Simulation summary

Within DFT (r2SCAN), intermetallic CaLaMg₂Au₄ (P4/mmm) is found to have an abs(CQ) for Au of 19.3 MHz and a highest Au NQR frequency of 10.3 MHz.